Computed values

compound & case & theory & remark & Hirshfeld spin moment of Ni [Bohr magnetons] & total spin moment M_tot [Bohr magnetons] \\
\hline
single Ni atom on free-standing ML 1T-HfS2 with a top-bottom S vacancy pair at the shortest possible separation & at the transition state for passing through & r2SCAN+rVV10 & the spin state depends on the k-mesh & 0.02 & 2 \\